Relaxed structures from a DFT study of CH3CH2CH3 adsorbed on Rh(100)

They can include metastable forms and reference structures, such as a clean host or a free molecule. Learned potentials proposed many of the starting structures, and made any amorphous part.

A slab (C3H8Rh80), relaxed in rev-vdW-DF2 with the first 48 atoms held:
91
Lattice="10.7803 0 0 0 10.7803 0 0 0 25" pbc="T T F"
Rh 0 0 6
Rh 2.695 0 6
Rh 5.39 0 6
Rh 8.085 0 6
Rh 0 2.695 6
Rh 2.695 2.695 6
Rh 5.39 2.695 6
Rh 8.085 2.695 6
Rh 0 5.39 6
Rh 2.695 5.39 6
Rh 5.39 5.39 6
Rh 8.085 5.39 6
Rh 0 8.085 6
Rh 2.695 8.085 6
Rh 5.39 8.085 6
Rh 8.085 8.085 6
Rh 1.347 1.347 7.906
Rh 4.043 1.347 7.906
Rh 6.738 1.347 7.906
Rh 9.433 1.347 7.906
Rh 1.347 4.043 7.906
Rh 4.043 4.043 7.906
Rh 6.738 4.043 7.906
Rh 9.433 4.043 7.906
Rh 1.347 6.738 7.906
Rh 4.043 6.738 7.906
Rh 6.738 6.738 7.906
Rh 9.433 6.738 7.906
Rh 1.347 9.433 7.906
Rh 4.043 9.433 7.906
Rh 6.738 9.433 7.906
Rh 9.433 9.433 7.906
Rh 0 0 9.811
Rh 2.695 0 9.811
Rh 5.39 0 9.811
Rh 8.085 0 9.811
Rh 0 2.695 9.811
Rh 2.695 2.695 9.811
Rh 5.39 2.695 9.811
Rh 8.085 2.695 9.811
Rh 0 5.39 9.811
Rh 2.695 5.39 9.811
Rh 5.39 5.39 9.811
Rh 8.085 5.39 9.811
Rh 0 8.085 9.811
Rh 2.695 8.085 9.811
Rh 5.39 8.085 9.811
Rh 8.085 8.085 9.811
Rh 1.347 1.349 11.732
Rh 4.043 1.347 11.732
Rh 6.738 1.345 11.736
Rh 9.432 1.347 11.733
Rh 1.347 4.043 11.734
Rh 4.041 4.043 11.732
Rh 6.738 4.042 11.732
Rh 9.434 4.042 11.733
Rh 1.348 6.736 11.732
Rh 4.043 6.739 11.734
Rh 6.737 6.739 11.733
Rh 9.433 6.736 11.732
Rh 1.349 9.433 11.732
Rh 4.045 9.432 11.737
Rh 6.736 9.433 11.741
Rh 9.432 9.433 11.732
Rh 0.003 -0.001 13.555
Rh 2.69 0 13.554
Rh 5.38 0.013 13.573
Rh 8.094 0.001 13.564
Rh -0.001 2.694 13.557
Rh 2.696 2.694 13.557
Rh 5.39 2.7 13.554
Rh 8.084 2.697 13.556
Rh 0 5.39 13.557
Rh 2.696 5.391 13.557
Rh 5.391 5.385 13.554
Rh 8.084 5.389 13.556
Rh 0 8.086 13.555
Rh 2.69 8.086 13.555
Rh 5.39 8.073 13.572
Rh 8.092 8.08 13.553
H 5.425 10.701 15.764
H 5.854 8.213 15.871
H 7.827 9.946 15.981
H 4.295 8.631 16.647
C 5.385 8.758 16.726
C 5.795 10.224 16.715
H 7.563 0.725 16.811
C 7.298 10.438 16.825
H 5.269 10.772 17.515
H 5.73 8.248 17.639
H 7.699 9.997 17.752

A slab (C3H8Rh80), relaxed in rev-vdW-DF2 with the first 48 atoms held:
91
Lattice="10.7803 0 0 0 10.7803 0 0 0 25" pbc="T T F"
Rh 0 0 6
Rh 2.695 0 6
Rh 5.39 0 6
Rh 8.085 0 6
Rh 0 2.695 6
Rh 2.695 2.695 6
Rh 5.39 2.695 6
Rh 8.085 2.695 6
Rh 0 5.39 6
Rh 2.695 5.39 6
Rh 5.39 5.39 6
Rh 8.085 5.39 6
Rh 0 8.085 6
Rh 2.695 8.085 6
Rh 5.39 8.085 6
Rh 8.085 8.085 6
Rh 1.347 1.347 7.906
Rh 4.043 1.347 7.906
Rh 6.738 1.347 7.906
Rh 9.433 1.347 7.906
Rh 1.347 4.043 7.906
Rh 4.043 4.043 7.906
Rh 6.738 4.043 7.906
Rh 9.433 4.043 7.906
Rh 1.347 6.738 7.906
Rh 4.043 6.738 7.906
Rh 6.738 6.738 7.906
Rh 9.433 6.738 7.906
Rh 1.347 9.433 7.906
Rh 4.043 9.433 7.906
Rh 6.738 9.433 7.906
Rh 9.433 9.433 7.906
Rh 0 0 9.811
Rh 2.695 0 9.811
Rh 5.39 0 9.811
Rh 8.085 0 9.811
Rh 0 2.695 9.811
Rh 2.695 2.695 9.811
Rh 5.39 2.695 9.811
Rh 8.085 2.695 9.811
Rh 0 5.39 9.811
Rh 2.695 5.39 9.811
Rh 5.39 5.39 9.811
Rh 8.085 5.39 9.811
Rh 0 8.085 9.811
Rh 2.695 8.085 9.811
Rh 5.39 8.085 9.811
Rh 8.085 8.085 9.811
Rh 1.348 1.347 11.732
Rh 4.045 1.347 11.736
Rh 6.737 1.348 11.74
Rh 9.432 1.348 11.733
Rh 1.347 4.044 11.732
Rh 4.043 4.042 11.732
Rh 6.738 4.04 11.736
Rh 9.431 4.042 11.734
Rh 1.347 6.738 11.734
Rh 4.041 6.739 11.732
Rh 6.738 6.737 11.732
Rh 9.434 6.737 11.733
Rh 1.348 9.431 11.733
Rh 4.043 9.434 11.734
Rh 6.737 9.434 11.733
Rh 9.434 9.432 11.732
Rh 0.001 0.001 13.556
Rh 2.691 0.001 13.556
Rh 0.003 2.694 13.555
Rh 2.689 2.695 13.553
Rh 5.378 2.708 13.572
Rh 8.095 2.695 13.568
Rh 2.696 5.39 13.557
Rh 5.39 5.396 13.553
Rh 8.084 5.393 13.556
Rh 10.779 5.39 13.557
Rh 0 8.085 13.557
Rh 2.696 8.086 13.557
Rh 5.391 8.081 13.554
Rh 8.085 8.085 13.556
Rh 5.39 10.77 13.569
Rh 8.092 10.774 13.553
H 5.404 2.647 15.755
H 6.02 0.199 15.905
H 7.859 2.08 15.956
H 4.441 0.516 16.684
C 5.818 2.215 16.71
C 5.518 0.723 16.75
C 7.302 2.544 16.8
H 7.486 3.628 16.768
H 5.26 2.739 17.504
H 5.903 0.26 17.673
H 7.745 2.145 17.727

A slab (C3H8Rh80), relaxed in rev-vdW-DF2 with the first 48 atoms held:
91
Lattice="10.7803 0 0 0 10.7803 0 0 0 25" pbc="T T F"
Rh 0 0 6
Rh 2.695 0 6
Rh 5.39 0 6
Rh 8.085 0 6
Rh 0 2.695 6
Rh 2.695 2.695 6
Rh 5.39 2.695 6
Rh 8.085 2.695 6
Rh 0 5.39 6
Rh 2.695 5.39 6
Rh 5.39 5.39 6
Rh 8.085 5.39 6
Rh 0 8.085 6
Rh 2.695 8.085 6
Rh 5.39 8.085 6
Rh 8.085 8.085 6
Rh 1.347 1.347 7.906
Rh 4.043 1.347 7.906
Rh 6.738 1.347 7.906
Rh 9.433 1.347 7.906
Rh 1.347 4.043 7.906
Rh 4.043 4.043 7.906
Rh 6.738 4.043 7.906
Rh 9.433 4.043 7.906
Rh 1.347 6.738 7.906
Rh 4.043 6.738 7.906
Rh 6.738 6.738 7.906
Rh 9.433 6.738 7.906
Rh 1.347 9.433 7.906
Rh 4.043 9.433 7.906
Rh 6.738 9.433 7.906
Rh 9.433 9.433 7.906
Rh 0 0 9.811
Rh 2.695 0 9.811
Rh 5.39 0 9.811
Rh 8.085 0 9.811
Rh 0 2.695 9.811
Rh 2.695 2.695 9.811
Rh 5.39 2.695 9.811
Rh 8.085 2.695 9.811
Rh 0 5.39 9.811
Rh 2.695 5.39 9.811
Rh 5.39 5.39 9.811
Rh 8.085 5.39 9.811
Rh 0 8.085 9.811
Rh 2.695 8.085 9.811
Rh 5.39 8.085 9.811
Rh 8.085 8.085 9.811
Rh 1.348 1.347 11.732
Rh 4.045 1.347 11.737
Rh 6.737 1.348 11.74
Rh 9.432 1.348 11.732
Rh 1.347 4.044 11.732
Rh 4.043 4.042 11.732
Rh 6.738 4.04 11.736
Rh 9.431 4.042 11.734
Rh 1.347 6.738 11.734
Rh 4.041 6.739 11.732
Rh 6.738 6.737 11.732
Rh 9.434 6.737 11.733
Rh 1.348 9.431 11.732
Rh 4.043 9.434 11.734
Rh 6.737 9.434 11.733
Rh 9.434 9.432 11.732
Rh 0 0.001 13.556
Rh 2.691 0.001 13.556
Rh 0.003 2.694 13.554
Rh 2.689 2.695 13.554
Rh 5.379 2.708 13.572
Rh 8.095 2.696 13.567
Rh 2.696 5.39 13.557
Rh 5.39 5.396 13.553
Rh 8.084 5.393 13.556
Rh 10.779 5.389 13.557
Rh 0 8.085 13.557
Rh 2.696 8.086 13.557
Rh 5.391 8.081 13.554
Rh 8.085 8.085 13.556
Rh 5.39 10.77 13.57
Rh 8.092 10.774 13.553
H 5.415 2.653 15.754
H 5.925 0.183 15.908
H 7.845 1.982 15.948
H 4.367 0.568 16.698
C 5.815 2.208 16.708
C 5.453 0.73 16.756
C 7.311 2.475 16.792
H 7.541 3.549 16.753
H 5.283 2.757 17.504
H 5.826 0.254 17.677
H 7.742 2.063 17.719

A slab (C3H8Rh80), relaxed in rev-vdW-DF2 with the first 48 atoms held:
91
Lattice="10.7803 0 0 0 10.7803 0 0 0 25" pbc="T T F"
Rh 0 0 6
Rh 2.695 0 6
Rh 5.39 0 6
Rh 8.085 0 6
Rh 0 2.695 6
Rh 2.695 2.695 6
Rh 5.39 2.695 6
Rh 8.085 2.695 6
Rh 0 5.39 6
Rh 2.695 5.39 6
Rh 5.39 5.39 6
Rh 8.085 5.39 6
Rh 0 8.085 6
Rh 2.695 8.085 6
Rh 5.39 8.085 6
Rh 8.085 8.085 6
Rh 1.347 1.347 7.906
Rh 4.043 1.347 7.906
Rh 6.738 1.347 7.906
Rh 9.433 1.347 7.906
Rh 1.347 4.043 7.906
Rh 4.043 4.043 7.906
Rh 6.738 4.043 7.906
Rh 9.433 4.043 7.906
Rh 1.347 6.738 7.906
Rh 4.043 6.738 7.906
Rh 6.738 6.738 7.906
Rh 9.433 6.738 7.906
Rh 1.347 9.433 7.906
Rh 4.043 9.433 7.906
Rh 6.738 9.433 7.906
Rh 9.433 9.433 7.906
Rh 0 0 9.811
Rh 2.695 0 9.811
Rh 5.39 0 9.811
Rh 8.085 0 9.811
Rh 0 2.695 9.811
Rh 2.695 2.695 9.811
Rh 5.39 2.695 9.811
Rh 8.085 2.695 9.811
Rh 0 5.39 9.811
Rh 2.695 5.39 9.811
Rh 5.39 5.39 9.811
Rh 8.085 5.39 9.811
Rh 0 8.085 9.811
Rh 2.695 8.085 9.811
Rh 5.39 8.085 9.811
Rh 8.085 8.085 9.811
Rh 1.349 1.347 11.733
Rh 6.737 1.348 11.732
Rh 9.434 1.346 11.732
Rh 4.043 1.35 11.735
Rh 1.349 4.043 11.732
Rh 4.044 4.042 11.74
Rh 6.735 4.043 11.737
Rh 9.432 4.043 11.732
Rh 1.347 6.739 11.732
Rh 4.043 6.736 11.733
Rh 6.737 6.736 11.734
Rh 9.433 6.739 11.732
Rh 1.346 9.433 11.733
Rh 4.042 9.433 11.732
Rh 6.739 9.432 11.732
Rh 9.433 9.433 11.734
Rh 0.001 0.001 13.557
Rh 8.085 0.001 13.557
Rh 2.687 2.694 13.563
Rh 5.399 2.681 13.573
Rh 8.091 2.695 13.554
Rh 10.778 2.696 13.555
Rh 0 5.389 13.555
Rh 2.689 5.395 13.553
Rh 5.389 5.402 13.572
Rh 8.09 5.389 13.555
Rh 0 8.085 13.557
Rh 2.696 8.086 13.556
Rh 5.39 8.09 13.554
Rh 8.085 8.084 13.557
Rh 2.696 10.778 13.556
Rh 5.39 10.775 13.554
H 5.387 2.759 15.743
H 4.997 5.253 15.898
H 3.003 3.551 16.03
H 6.568 4.799 16.627
C 5.046 3.229 16.709
C 5.479 4.687 16.732
H 3.261 1.974 16.825
C 3.542 3.036 16.852
H 5.583 2.659 17.487
H 5.166 5.187 17.662
H 3.174 3.466 17.797

A slab (C3H8Rh80), relaxed in rev-vdW-DF2 with the first 48 atoms held:
91
Lattice="10.7803 0 0 0 10.7803 0 0 0 25" pbc="T T F"
Rh 0 0 6
Rh 2.695 0 6
Rh 5.39 0 6
Rh 8.085 0 6
Rh 0 2.695 6
Rh 2.695 2.695 6
Rh 5.39 2.695 6
Rh 8.085 2.695 6
Rh 0 5.39 6
Rh 2.695 5.39 6
Rh 5.39 5.39 6
Rh 8.085 5.39 6
Rh 0 8.085 6
Rh 2.695 8.085 6
Rh 5.39 8.085 6
Rh 8.085 8.085 6
Rh 1.347 1.347 7.906
Rh 4.043 1.347 7.906
Rh 6.738 1.347 7.906
Rh 9.433 1.347 7.906
Rh 1.347 4.043 7.906
Rh 4.043 4.043 7.906
Rh 6.738 4.043 7.906
Rh 9.433 4.043 7.906
Rh 1.347 6.738 7.906
Rh 4.043 6.738 7.906
Rh 6.738 6.738 7.906
Rh 9.433 6.738 7.906
Rh 1.347 9.433 7.906
Rh 4.043 9.433 7.906
Rh 6.738 9.433 7.906
Rh 9.433 9.433 7.906
Rh 0 0 9.811
Rh 2.695 0 9.811
Rh 5.39 0 9.811
Rh 8.085 0 9.811
Rh 0 2.695 9.811
Rh 2.695 2.695 9.811
Rh 5.39 2.695 9.811
Rh 8.085 2.695 9.811
Rh 0 5.39 9.811
Rh 2.695 5.39 9.811
Rh 5.39 5.39 9.811
Rh 8.085 5.39 9.811
Rh 0 8.085 9.811
Rh 2.695 8.085 9.811
Rh 5.39 8.085 9.811
Rh 8.085 8.085 9.811
Rh 1.348 1.347 11.732
Rh 4.043 1.345 11.736
Rh 6.736 1.347 11.734
Rh 9.432 1.349 11.732
Rh 1.346 4.043 11.732
Rh 4.043 4.042 11.732
Rh 6.739 4.042 11.733
Rh 9.433 4.043 11.734
Rh 1.348 6.739 11.734
Rh 4.042 6.739 11.733
Rh 6.739 6.737 11.732
Rh 9.433 6.736 11.733
Rh 1.35 9.433 11.736
Rh 4.042 9.434 11.741
Rh 6.737 9.433 11.733
Rh 9.434 9.432 11.732
Rh 2.683 0.012 13.572
Rh 5.4 0 13.569
Rh 8.089 -0.001 13.554
Rh 10.775 0 13.553
Rh 0.001 2.695 13.557
Rh 2.695 2.701 13.554
Rh 5.389 2.699 13.556
Rh 8.084 2.694 13.557
Rh 0.001 5.391 13.557
Rh 2.696 5.386 13.554
Rh 5.389 5.39 13.556
Rh 8.085 5.39 13.557
Rh 2.695 8.075 13.568
Rh 5.397 8.079 13.553
Rh 8.086 8.086 13.556
Rh 10.777 8.086 13.556
H 2.733 10.745 15.76
H 3.34 8.298 15.927
H 5.189 10.171 15.915
H 4.841 0.95 16.718
H 1.782 8.631 16.737
C 3.166 10.324 16.711
C 2.862 8.834 16.778
C 4.652 10.648 16.767
H 2.628 0.08 17.511
H 3.265 8.382 17.698
H 5.116 10.255 17.686
